Task: estimate the r2SCAN+rVV10 result for a C atom (in C8H13Pt; bonded to 3 H and Pt; C-Pt 2.01 Å) of reacted Pt(MeCp)Me3 (split into C8H13Pt (on Ge and Si) and CH3 (on Si)) on bare Si0.5Ge0.5(100), with buckled dimers (p(2×2)) (coverage 0.82 per nm²) (remark: one random arrangement of the alloy; other products may be lower).
Answer: bonded C–H distance 1.09 angstrom and vertical distance above the highest heavy atom of the adsorbate-free surface 2.5 angstrom